Computed values

Q: What does r2SCAN give for an O atom (bonded to 1 In and 2 Ga; 3.00 Å from the defect) at an O vacancy holding one H (charge +1; as H on metal; the missing O was bonded to 1 Ga and 3 Zn; nearest metals Zn at 1.8 Å, Zn at 1.9 Å, Zn at 2.6 Å, Ga at 3.0 Å and In at 3.4 Å) in amorphous InGaZnO4 (remark: such values missed their lab check; a learned potential made the glass)?
A: The ¹⁷O quadrupole coupling constant (C_Q) is 5.87 MHz and the EFG asymmetry parameter η is 0.75.

Q: What does scalar-relativistic r2SCAN give for an isolated neutral W–Ir atom pair (lowest electronic state found, relative to the separate atoms) (remark: not checked against measurements)?
A: The E_int at R = 0.45 Å is 7507.7 eV, the E_int at R = 0.5 Å is 5279.4 eV, the E_int at R = 0.6 Å is 2662.8 eV, the E_int at R = 0.7 Å is 1449.1 eV, the E_int at R = 0.8 Å is 823.1 eV and the E_int at R = 0.9 Å is 479.7 eV.

Q: What does r2SCAN+rVV10 give for the etch step CHF3(g) → CF2 (near the surface, with no covalent bond to it) + F (on 1 Al) + H (on 1 O) (CHF3 breaking its C-F bond) on bare α-Al2O3(0001) (1.37 nm² cell)?
A: The qTS(O) of the reacting atom (Bader) is -1.61 e, the qTS(Al) of the reacting atom (Bader) is 2.59 e, the qTS(C) of the reacting atom (Bader) is 1.43 e and the qTS(F) of the reacting atom (Bader) is -0.79 e.

Task: estimate the PBE0-D3(BJ)/SMD//B3LYP-D4 result for the aqueous cleavage of the Si-N bond of Si(SiH3)(NH2)2-NHSiH3 (a cluster model of silicon-rich nitride) by F⁻ (3 further explicit waters, etchant at 1 mol/L, associative path) (remark: this method missed its lab check; the change with temperature is unreliable; the vibrations don't confirm a saddle; ωB97M-V's Si-N barriers are far below those from measured etch rates).
Answer: log10 of the pseudo-first-order Eyring rate constant per bond in s⁻¹ at 80 °C and 1 mol/L etchant -0.6